1. reduced-density amorphous InGaZnO<sub>4</sub> (ρ = 5.53 g cm⁻³), O atom (bonded to 1 In, 1 Ga and 1 Zn; 3.52 Å from the defect) at an O vacancy (charge +2; the missing O was bonded to 2 In, 1 Ga and 1 Zn; nearest metals Ga at 2.2 Å, In at 2.3 Å, In at 2.6 Å, Zn at 3.7 Å and Zn at 3.7 Å): DFT-r2SCAN (remark: not checked against measurements; a learned potential made the glass; includes a lasting rearrangement of the glass; without the cell's charged background, about 0.2 eV higher per unit of positive charge; with the core hole its sign may differ) initial-state O 1s core-level shift (CLS) from the mean O binding energy in the defect-free film 0.00 eV, initial-state O 1s core-level binding energy shift relative to the same atom in the defect-free structure 0.25 eV
2. non-crystalline Ga<sub>2</sub>O<sub>3</sub>, O atom (bonded to 3 Ga; 2.66 Å from the defect) at an O vacancy holding one H (charge +1; as H on metal; the missing O was bonded to 4 Ga; nearest metals Ga at 1.8 Å, Ga at 2.1 Å, Ga at 2.2 Å, Ga at 2.3 Å and Ga at 3.4 Å): DFT-r2SCAN (remark: not checked against measurements; a learned potential made the glass; without the cell's charged background, about 0.2 eV higher per unit of positive charge; with the core hole its sign may differ) initial-state O 1s core-level shift (CLS) from the mean O binding energy in the defect-free film 0.36 eV, initial-state O 1s core-level binding energy shift relative to the same atom in the defect-free structure -0.06 eV